Task: estimate the r2SCAN result for La₇Rh₄Ir (space group Cm, monoclinic).
Answer: resistivity–mean free path product along the worst axis 31.2 ×10⁻¹⁶ Ω m²

Q: What does r2SCAN+rVV10 give for RbBaBr₃ (space group Pnma, orthorhombic)?
A: The average Bader charge of Rb is 0.85 e, the average Bader charge of Ba is 1.55 e and the average Bader charge of Br is -0.80 e.

Q: What does r2SCAN give for MgAuP (space group P3m1)?
A: The reflectance at a wavelength of 450 nm is 31 %, the reflectance at a wavelength of 550 nm is 26 %, the reflectance at a wavelength of 633 nm is 27 % and the reflectance at a wavelength of 650 nm is 27 %.

Q: What does r2SCAN give for Sr₃Mg₂Ag₄ (space group C2/m, monoclinic) (remark: metallic, and in good metals electrons carry most of the heat)?
A: The Pugh ratio (K/G) is 2.41, the longitudinal sound velocity vL is 3.42 km s⁻¹, the vt is 1.77 km s⁻¹, the Debye sound velocity vD is 1.98 km s⁻¹, the θ_Debye is 194 K and the κ_min is 0.42 W/(m·K).

Task: estimate the r2SCAN result for ZrMnPt₂ (space group I4̄m2, tetragonal).
Answer: density of states at the Fermi level with spin-orbit coupling 0.36 per eV per atom and cohesion energy calculated with SO coupling 5.67 eV per atom

Task: estimate the r2SCAN result for Li₁₀N₃Br (space group P6̄m2, hexagonal).
Answer: calculated hydrostatic deformation potential of the lowest direct gap (dE/d ln V) -0.23 eV and incompressibility K 44.5 GPa

Q: What does r2SCAN give for CaRuBN (space group P4/nmm, tetragonal)?
A: The reflectance at a wavelength of 450 nm is 53 %, the reflectance at a wavelength of 550 nm is 48 %, the reflectance at a wavelength of 633 nm is 59 % and the reflectance at a wavelength of 650 nm is 60 %.

Q: What does r2SCAN give for La₃GaSi₃ (space group Imm2, orthorhombic)?
A: The density of states at the Fermi level is 0.46 per eV per atom.

Task: estimate the r2SCAN result for Sc₂S₃ (space group P1̄, triclinic).
Answer: energy offset between the first and second valence bands 0.00 eV

Q: What does r2SCAN give for DyCuSn (space group P6₃mc, hexagonal)?
A: The density of states at the Fermi level is 0.12 per eV per atom.

Task: estimate the r2SCAN result for ScHf₃Zr₄N₈ (space group R3̄m, rhombohedral).
Answer: absorption cross section per particle volume (C_abs/V) for a small sphere immersed in water, 400 to 700 nm 65 μm²/μm³ and absorption cross section per particle volume (C_abs/V) for a small sphere immersed in water, 700 to 1350 nm 0.98 μm²/μm³

Q: What does r2SCAN give for K₅WO₆ (space group C2/m, monoclinic)?
A: The formation enthalpy is -1.88 eV per atom.

Q: What does r2SCAN+rVV10 give for HfCl₂ (space group P2₁/m, monoclinic)?
A: The effective mass of electrons along the crystallographic b axis is 0.22 m_e, the electron mass in a direction 3° away from the perpendicular to the b–c plane is 3.8 m_e and the electron effective mass in a direction tilted 3 degrees from the c axis is 28 m_e.

Task: estimate the r2SCAN+rVV10 result for KH₇C₃O₃ (space group C2/m, monoclinic).
Answer: elastic stiffness C46 0.2 GPa

Task: estimate the r2SCAN shifted to the HSE06 gap result for TlMnVS₃ (space group Cmcm, orthorhombic).
Answer: calculated absorption onset relative to the band gap 0.01 eV, direct absorption onset at α = 10 μm⁻¹ 1.48 eV, α_dir(589 nm) 22 per μm and ideal PCE at 0.5 μm absorber thickness (direct transitions only) 33.0 %

Task: estimate the r2SCAN result for Mg₂HfPd₉ (space group P4/mmm, tetragonal).
Answer: V/N 15.4 Å³ per atom

Q: What does r2SCAN give for Th₂PbC (space group R3̄m, rhombohedral)?
A: The average Bader volume of Th is 24.6 Å^3, the average Bader volume of Pb is 36.7 Å^3 and the average Bader volume of C is 16.4 Å^3.

Q: What does r2SCAN give for Zr₂TcRu (space group Fm3̄m, cubic)?
A: The average Bader volume of Zr is 13.3 Å^3, the average Bader volume of Tc is 21.3 Å^3 and the average Bader volume of Ru is 21.8 Å^3.

Q: What does r2SCAN shifted to the HSE06 gap give for La₂Bi₄O₉ (space group P3̄c1, trigonal)?
A: The refractive index perpendicular to the c axis at 589 nm is 2.43 and the n (E ∥ c, λ = 589 nm) is 2.38.

Q: What does r2SCAN shifted to the HSE06 gap give for KAl₅S₈ (space group C2/m, monoclinic)?
A: The refractive index for 589 nm light polarised at an angle of 10° to the a-axis is 2.44, the refractive index along the b axis at 589 nm is 2.46 and the refractive index at 589 nm for light polarized nearly perpendicular to the ab plane is 2.47.

Q: What does r2SCAN give for Sr₃Pd₃Ga₂ (space group Cmcm, orthorhombic)?
A: The imaginary part of the interband dielectric function at 3 eV is 7.4 and the imaginary part of the interband dielectric function at 5 eV is 3.4.

Task: estimate the r2SCAN result for Sr₅Cu₂O₈ (space group I4/mmm, tetragonal).
Answer: electron band mass 0.78 m_e

Q: What does HSE06 give for Ti5TaO12 (space group C2/m)?
A: The largest unsigned sphere-projected magnetic moment among titanium sites is 0.33 Bohr magnetons.

Task: estimate the r2SCAN result for EuCuTeO₆ (space group P3̄1c, trigonal).
Answer: closest Te–O contact distance 1.92 angstrom, closest Cu–O contact distance 1.98 angstrom and closest Eu–O contact distance 2.36 angstrom

Task: estimate the r2SCAN shifted to the HSE06 gap result for LuY7O12 (space group I212121).
Answer: direct absorption onset at α = 1 μm⁻¹ 5.72 eV, calculated absorption onset relative to the band gap 0.11 eV, direct absorption onset at α = 10 μm⁻¹ 6.47 eV, α_dir(589 nm) 0.00 per μm and ideal PCE at 0.5 μm absorber thickness (direct transitions only) 0.0 %

Q: What does r2SCAN give for TiZnAl₂ (space group P4/mmm, tetragonal)?
A: The N_3d(EF) of Ti in states/(eV·Ti atom) is 0.80, the N_3d(EF) of Zn in states/(eV·Zn atom) is 0.012 and the N_3p(EF) of Al in states/(eV·Al atom) is 0.12.

Task: estimate the r2SCAN result for LaNiAs₂ (space group Cmcm, orthorhombic).
Answer: K0 99 GPa

Q: What does r2SCAN+U give for SrLaCrSnO₆ (space group Pc, monoclinic)?
A: The modulus of rigidity is 87.9 GPa, the modulus of elasticity is 226 GPa, the transverse contraction ratio is 0.28, the density is 6.51 g/cc, the incompressibility K is 173 GPa and the universal anisotropy factor AU is 0.04.

Task: estimate the r2SCAN result for K₃NpF₈ (space group I4/mmm, tetragonal).
Answer: size of the spin moment per neptunium atom with spin-orbit interaction included 1.68 Bohr magnetons and net spin magnetisation including spin-orbit coupling 1.89 μB per formula unit

Task: estimate the r2SCAN result for NaNd(SO₄)₂·H₂O (space group P3₁21, trigonal).
Answer: average Bader volume of Na 8.8 Å^3, average Bader volume of Nd 15.6 Å^3, average Bader volume of H 2.1 Å^3, average Bader volume of S 3.4 Å^3 and average Bader volume of O 15.8 Å^3

Q: What does HSE06 give for elpasolite-type Cs₂AgInF₆?
A: The calculated minimum direct band gap is 4.14 eV and the calculated Eg (with SOC) is 4.09 eV.

Q: What does r2SCAN give for Ti₈N₅ (space group P4̄m2, tetragonal)?
A: The average interband dielectric loss factor ε″ over the 800–2500 nm band is 42.